First-principles data

CH3CHCHC* dissociation to CH2CHCHC* + H* on the TiN(100) surface exposing both N and Ti
functional: optB88-vdW//rev-vdW-DF2
remark: not checked against measurements
reaction energy relative to isolated adsorbed species, without coadsorbate interactions: 0.60 eV

Ruddlesden-Popper Sr2TiO4, (001) film clamped to the lattice of SrRuO3, space group I4/mmm, the ideal Ruddlesden-Popper cell's axes a ≤ b
functional: LDA
remark: the same calculation in PBEsol on the r2SCAN+rVV10 structure missed its lab check
high-frequency dielectric constant along a: 5.12
ε^∞_bb: 5.12
clamped-ion dielectric constant in the c direction: 4.86

Ge-Ge bond cleavage in Ge(GeH3)(OH)2-GeH3 (a cluster model of germanium) by OH⁻ in aqueous solution, 3 further explicit waters, etchant at 1 mol/L, associative path
functional: r2SCAN-D4/SMD//B3LYP-D4
remark: this method missed its lab check; ωB97M-V's barriers for Ge and SiGe are far above those from measured etch rates
effective activation Gibbs energy at 25 °C (maximum rise above the lowest preceding minimum, reactants included): 56.6 kJ/mol
log₁₀(k_TST/s⁻¹) per bond (25 °C, [etchant] = 1 M): 2.9

clean amorphous Al2O3 surface, reaction Al(hfac)3* + 3 H* (on O) → Al vacancy holding 3 H + Al(hfac)3(g) at a top Al atom (originally bonded to 3 O), 1.11 nm² cell
functional: rev-vdW-DF2//r2SCAN+rVV10
remark: not checked against measurements; a state may be metastable; crowded by its periodic images; one patch of a glass that a learned potential made
desorption energy of the volatile etch product: 1.80 eV

WN (Pm-3m), Al on N's site
functional: optB86b-vdW on r2SCAN geometries
remark: not checked against measurements
defect formation energy of dissolved Al, chemical potentials set by bulk Al and N2: 1.34 eV

isolated neutral He–Na atom pair, lowest electronic state found
functional: scalar-relativistic r2SCAN
HOMO energy at 0.25 Å: -3.71 eV
HOMO energy at 0.3 Å: -3.58 eV
HOMO energy at 0.35 Å: -3.48 eV
HOMO energy at 0.4 Å: -3.41 eV
HOMO energy at 0.45 Å: -3.34 eV
HOMO energy at 0.5 Å: -3.26 eV

an O vacancy with added S near the interface of amorphous Al2O3 on bixbyite In2O3(001), 0.1 Å into the amorphous Al2O3 from interface 1
functional: r2SCAN
remark: one site in one model; the same calculation in HSE06 missed its lab check
E(+2/0) − EV in bixbyite In2O3: 1.03 eV

product complex of the gas-phase ligand exchange SiH(N(CH3)2)3 + Al(CH3)3 → Si(CH3)(N(CH3)2)3 + AlH(CH3)2, singlet
functional: ωB97X-D3(BJ)
S − S(separated reactants) at 298 K and 1 bar: -217.4 J/(mol K)
N–Al distance for the extra bond between the two reactants: 2.08 Å
Mayer bond order for the additional inter-reactant N-Al bond: 0.45
total Hirshfeld charge of the reactant 1 fragment: 0.19 e

amorphous indium gallium zinc oxide with an atomic ratio of In:Ga:Zn = 1:2:1, O atom (bonded to 1 In, 2 Ga and 1 Zn; 3.92 Å from the defect) at interstitial H (charge +1; as a hydroxyl; nearest metals Zn at 2.5 Å, Zn at 2.5 Å, Zn at 2.5 Å, Ga at 3.2 Å and Ga at 3.2 Å)
functional: r2SCAN
remark: not checked against measurements; a learned potential made the glass; without the cell's charged background, about 0.2 eV higher per unit of positive charge; with the core hole its sign may differ
O 1s BE shift (initial state only) vs. mean O BE of the defect-free film: 0.23 eV
initial-state O 1s core-level shift (CLS) from the same atom's binding energy in the pristine structure: 0.62 eV

gas-phase reaction SiHCl3 + H2O → SiHCl2(OH) + HCl
functional: ωB97M(2)//PBE0-D3(BJ)
molar enthalpy of reaction, Δ_rH_m, at 298 K: -18.8 kJ/mol

V_W in a-W36Si14N50, mean over sites
functional: RPBE on r2SCAN geometries
remark: not checked against measurements; a learned potential made the glass; some hops don't start from their lowest state; sites were chosen for an easy hop of the host's atom
migration barrier for a neighbouring W atom jumping into the vacancy: 1.37 eV

the gas-phase dissociative ionization e⁻ + MnH(CO)4 → MnH(CO)3⁺ + CO + 2 e⁻
functional: r2SCAN-D4//ωB97X-D3(BJ)
remark: not checked against measurements; a ground state's spin is unsure
thermodynamic threshold energy at 0 K: 10.01 eV